RPBE ΔSCF on r²SCAN+rVV10 geometries run on clean TiN(100), surface Ti atom (bonded to 5 N, and to C of the adsorbate; level with the adsorbate-free surface's top heavy atom) beside reacted hexafluorobutadiene (split into C4F5 (on Ti) and F (on Ti)), coverage 0.86 per nm² (remark: its lab check passed, but had no case like this; its calibration, in a metal, may not carry over; other products may be lower) finished: Ti 2p3/2 binding energy (referenced to the Fermi level, calibrated to one measured line) = 454.90 eV
PBEsol ΔSCF on r²SCAN+rVV10 geometries run on gaseous tris(acetylacetonato)aluminium (Al(acac)3), O atom (bonded to C and Al; one of 6 alike), isolated molecule (remark: its lab check passed, but lacked some of these elements) finished: vacuum-referenced O 1s core-level binding energy calibrated against one experimental peak = 536.91 eV, O 1s binding energy shift relative to O bonded to 2 H in gas-phase H2O = -2.99 eV